- ZnBeTe2 [Pmn21], (110) surface, ending in ZnBeTe2 over ZnBeTe2, from the bulk band edges: HSE06 ionization energy 5.44 eV
- tetragonal HoBi₂O₄Cl (102) [P4/mmm], top layer O, then O and Bi, from the bulk band edges: r2SCAN (remark: 4f levels left out) electron affinity 4.13 eV
- β-trisilicon tetranitride, O_{N}: PBE0 (remark: the host may rearrange around O_N(-1); the host may rearrange around O_N(-3); some electrons of O_N(-3) may be the host's own) transition level above valence band (-1/-3) 5.57 eV
- marcasite-type iron diphosphide, V_{Fe}: r2SCAN with HSE06 band edges (remark: further charges may be stable) emission width at 300 K (electron capture at charge +1) 0.25 eV